At the r2SCAN+U level, Sc3MoO6 (R-3) (at 300 K) shows a lattice thermal conductivity of 13 W/(m K), an isotopically pure lattice thermal conductivity of 13 W/(m K), a lattice thermal conductivity in 100 nm grains of 7.4 W/(m K), a lattice thermal diffusivity of 4.8 mm²/s, an isochoric heat capacity of 2.62 MJ/(m³ K) and a heat capacity weighted anharmonic linewidth percent of frequency of 1.2.
According to r2SCAN+SOC, n-type carriers in AgIn2SbTe2 (#119) (remark: The undoped crystal's own electrons and holes change the coefficient by 10 μV/K or more up to 10¹⁸ per cm³ at 300 K, up to 10¹⁸ at 600 K and up to 10¹⁹ at 900 K, and the second set's often at heavier doping and lower temperature too. Those values hang on the gap, and on giving electrons and holes the same relaxation time. r2SCAN usually makes a gap too narrow. HSE06 gives these bands a gap of 0.28 eV) has a Seebeck coefficient at 900 K (doping 1e+18 per cm³) of -78 μV/K, a Seebeck coefficient at 900 K (doping 1e+19 per cm³) of -123 μV/K and a Seebeck coefficient at 900 K (doping 1e+20 per cm³) of -144 μV/K.
According to r2SCAN meta-GGA, GaSb3(PO4)6 (#146) has a static dielectric constant of 6.
At the r2SCAN meta-GGA level, NaReO4 (I41/a) shows a rms displacement along one axis at 0 K (Na) of 0.075 Å, a rms displacement along one axis at 0 K (Re) of 0.035 Å and a rms displacement along one axis at 0 K (O) of 0.065 Å.
At the r2SCAN+rVV10 level, Rb2TeSe4 (#12) (at T = 300 K) shows a cubic forces at classical thermal displacements percent of harmonic of 24, a four phonon percent of heat carrying phonons scattering of 11 and a tunnelling percent of conductivity of 12.
According to HSE06+SOC, n-type carriers in Ba2Bi2O2S3 (#12) has a Seebeck coefficient at 900 K (doping 1e+18 per cm³) of -680 μV/K, a Seebeck coefficient at 900 K (doping 1e+19 per cm³) of -481 μV/K, a Seebeck coefficient at 900 K (doping 1e+20 per cm³) of -282 μV/K and a Seebeck coefficient at 900 K (doping 1e+21 per cm³) of -76 μV/K.
According to r2SCAN+SOC, Zn2GaO2N (#36) has a undoped conductivity over relaxation time (a, 900 K) of 0.00056 ×10¹⁸ per Ω m s, a undoped conductivity over relaxation time (b, 900 K) of 0.00057 ×10¹⁸ per Ω m s and a undoped conductivity over relaxation time (c, 900 K) of 0.00058 ×10¹⁸ per Ω m s.
According to HSE06+SOC, holes in CsCl-type CsAu (Pm-3m) has a Seebeck coefficient at 900 K (doping 1e+18 per cm³) of 422 μV/K, a Seebeck coefficient at 900 K (doping 1e+19 per cm³) of 233 μV/K and a Seebeck coefficient at 900 K (doping 1e+20 per cm³) of 89 μV/K.
At the r2SCAN+U level, Sr3YCoO6 (#167) (at T = 300 K) shows a median free path (heat carriers) of 33 nm, a median speed (heat carriers) of 3.3 km/s and a median lifetime (heat carriers) of 8.1 ps.
According to r2SCAN+U, MgCo2V2O8 (C2/m) (at 600 K) has a lattice thermal conductivity of 3.7 W/(m K), an isotopically pure lattice thermal conductivity of 3.7 W/(m K), a lattice thermal conductivity in 100 nm grains of 3.0 W/(m K), a lattice thermal diffusivity of 1.1 mm²/s, an isochoric heat capacity of 3.44 MJ/(m³ K) and a heat capacity weighted anharmonic linewidth percent of frequency of 4.2.
At the r2SCAN+SOC level, holes in Ga2Te3 (Cc) (remark: The undoped crystal's own electrons and holes change the coefficient by 10 μV/K or more up to 10¹⁸ per cm³ at 900 K, and the second set's often at heavier doping and lower temperature too. Those values hang on the gap, and on giving electrons and holes the same relaxation time. r2SCAN usually makes a gap too narrow. HSE06 gives these bands a gap of 1.15 eV) shows a highest power factor over relaxation time (with a coefficient of at least 100 microvolt per K, 300 K) of 3.7 ×10¹⁰ W/(m K² s) and a highest power factor over relaxation time (with a coefficient of at least 100 microvolt per K, 600 K) of 14 ×10¹⁰ W/(m K² s).
At the r2SCAN meta-GGA level, Pb7SnTe8 (#225) shows a Frohlich binding (hole) of 5 meV and a Frohlich binding (electron) of 7 meV.